ZnGa₃ON₃ in P1, F_O defect, site 1a at 0.48 0.48 0.7, in equilibrium with the phases into which the crystal would decompose by r2SCAN with HSE06 band edges => E_form (EF at midgap) 0.30 eV
ordered inverse spinel dimagnesium titanate, Hᵢ defect, in the growth that favours it most by r2SCAN with HSE06 band edges => E_form (EF at midgap) 0.57 eV
Mg₅CdS₆ in C2/m, Gd_Cd defect, in the growth that favours it most by r2SCAN with HSE06 band edges (remark: further charges may be stable) => E_form (EF at midgap) -0.39 eV
Ba₃Ti₂O₇ in Fmm2, La_Ba defect, site 4a at 0 0 0, in the growth that favours it most by r2SCAN with HSE06 band edges (remark: further charges may be stable) => E_form (EF at midgap) -1.46 eV
ordered Mg₀.₂₅Cd₀.₇₅Te in I4̄2m, Gd_Cd defect, site 4d at 0 0.5 0.25, in the growth that favours it most by r2SCAN+rVV10 with HSE06 band edges => E_form (EF at midgap) 0.98 eV
lithium antimony hexafluoride in R3̄, W_Sb defect, in the growth that favours it most by r2SCAN with HSE06 band edges (remark: further charges may be stable) => E_form (EF at midgap) -1.12 eV
Rb₅LiO₂Te in P4/mmm, Ba_Rb defect, site 4i at 0 0.5 0.26, in the growth that favours it most by r2SCAN+rVV10 with HSE06 band edges (remark: further charges may be stable) => E_form (EF at midgap) 0.15 eV
double perovskite Ba₂YSbO₆ in Fm3̄m, Y_Sb defect, in the growth that favours it most by r2SCAN with HSE06 band edges => E_form (EF at midgap) -0.53 eV
cubic antiperovskite K₃OI, Cl_O defect, in the growth that favours it most by r2SCAN+rVV10 with HSE06 band edges (remark: further charges may be stable) => E_form (EF at midgap) 0.06 eV
SrGa2O4 in P21, Cl on O's site, site 2a at 0.34 0.49 0.35, in the growth that favours it most by r2SCAN with HSE06 band edges => E_form (EF at midgap) 0.67 eV
Y₄N₂S₃ in Pnnm, F_S defect, site 4g at 0.3 0.8 0, in the growth that favours it most by r2SCAN with HSE06 band edges (remark: further charges may be stable) => E_form (EF at midgap) 0.19 eV
double perovskite Ba₂ScTaO₆ in Fm3̄m, Mg_Sc defect, in the growth that favours it most by r2SCAN with HSE06 band edges => E_form (EF at midgap) -0.72 eV